DFT results

| Compound | Space group | Theory | Remark | Result |
|---|---|---|---|---|
| Rb2Cu3CoF12 | P-1 | r²SCAN+U | - | local magnetic moment on Co 3.06 μ_B |
| FrMnHP₃O₁₀ | C2 | r²SCAN+U | - | first-neighbor distance r(H–O) 1.20 Å; first-neighbor distance r(P–O) 1.49 Å; first-neighbor distance r(Mn–O) 1.92 Å; first-neighbor distance r(Fr–O) 3.17 Å |
| Hf₂MoSi₂ | P4/mbm | r2SCAN meta-GGA | metallic, and in good metals electrons carry most of the heat | ratio of bulk to shear moduli (K/G) 1.54; longitudinal sound velocity 5.78 km s⁻¹; shear-wave speed c_s 3.41 km s⁻¹; average sound velocity 3.78 km s⁻¹; Debye temperature (Θ_D) 441 K; amorphous limit of the lattice thermal conductivity 1.1 W/mK |
| AgCdO₂ | C2/m | r2SCAN meta-GGA | - | elastic stiffness C11 170 GPa; elastic stiffness C12 111 GPa; elastic stiffness C13 102 GPa; elastic stiffness C22 192 GPa; elastic stiffness C23 103 GPa; elastic stiffness C33 158 GPa |
| C₁₄H₁₂BClN₂O₂ | C2/m | r²SCAN+rVV10 shifted to the HSE06 gap | - | refractive index at 589 nm for light polarized at 30° to a 1.51; n (λ = 589 nm, E at 22° to c) 2.00; real part of the refractive index for E ∥ b at 589 nm 2.04 |
| RuPt₂Au | R3̄m | r2SCAN meta-GGA | - | E_f 0.06 eV atom⁻¹ |
| Sr₂PaH₈ | Immm | r2SCAN meta-GGA | - | magnitude of m_s(Pa) with SOC 0.66 μ_B; net μ_spin (SOC) 0.94 μB per formula unit |
| Hf₁₀NiSnSb₄ | I422 | r2SCAN meta-GGA | - | L* value 74; a* 2; b* coordinate in CIELAB colour space 7; CIELAB chroma 8 |